Computed values

1. Ag1 Au2 Sn4 (R-3m): OFR2 formation energy per atom -0.08 eV per atom
2. Zr2HgAl (Cmmm): RPA@r2SCAN formation energy per atom -0.35 eV per atom